Simulation summary

- ScAl [No. 221], In diffusion by exchange with a vacancy, In substituting for Sc together with an Sc vacancy as the initial state, whose lowest-energy solute-vacancy complex places In on an Al site: PBEsol on r²SCAN geometries (remark: the same calculation in r2SCAN missed its lab check; the whole cell distorts, so it may depend on the cell's size; an upper bound) extrinsic diffusion activation energy (fixed vacancy concentration) 1.42 eV
- MoP [No. 187], Ag diffusion by exchange with a vacancy, substitutional on the P site, paired with V_P: r²SCAN (remark: this method missed its lab check) extrinsic diffusion activation energy (fixed vacancy concentration) 1.75 eV
- VN [P-6m2], Hf migration by the vacancy mechanism, on V's site, paired with a vacancy of V: r²SCAN (remark: this method missed its lab check; a structure wasn't relaxed in its final electronic state) extrinsic diffusion activation energy (fixed vacancy concentration) 1.79 eV
- IrAl [Pm-3m], Pt migration by the vacancy mechanism, on Ir's site, paired with a vacancy of Ir: optB86b-vdW on r²SCAN geometries (remark: the same calculation in r2SCAN missed its lab check; an upper bound) extrinsic diffusion activation energy (fixed vacancy concentration) 4.29 eV
- WC [No. 187], Ta diffusion by exchange with a vacancy, substitutional on the W site, paired with V_W: RPBE on r²SCAN geometries (remark: the same calculation in r2SCAN missed its lab check) extrinsic diffusion activation energy (fixed vacancy concentration) 3.58 eV
- ZrB2 [No. 191], K diffusion by exchange with a vacancy, substitutional on the Zr site, paired with V_Zr: PBEsol on r²SCAN geometries (remark: the same calculation in r2SCAN missed its lab check; may not be converged with the cell's size) extrinsic diffusion activation energy (fixed vacancy concentration) 5.38 eV
- V2N [No. 162], In diffusion by exchange with a vacancy, on the V sublattice, in a pair with one V vacancy: PBEsol on r²SCAN geometries (remark: the same calculation in r2SCAN missed its lab check) extrinsic diffusion activation energy (fixed vacancy concentration) 2.34 eV
- TiN [Fm-3m], Os migration by the vacancy mechanism, on N's site, paired with a vacancy of N: r²SCAN (remark: this method missed its lab check) extrinsic diffusion activation energy (fixed vacancy concentration) 2.44 eV
- Ti2AlC [No. 194], Ir diffusion by exchange with a vacancy, substitutional on the Al site, paired with V_Al: r²SCAN (remark: this method missed its lab check) extrinsic diffusion activation energy (fixed vacancy concentration) 0.62 eV
- Ni2Al3 [No. 164], Nb diffusion by exchange with a vacancy, substitutional on the Al site, paired with V_Al: optB86b-vdW on r²SCAN geometries (remark: the same calculation in r2SCAN missed its lab check; a structure wasn't relaxed in its final electronic state; an upper bound) extrinsic diffusion activation energy (fixed vacancy concentration) 0.41 eV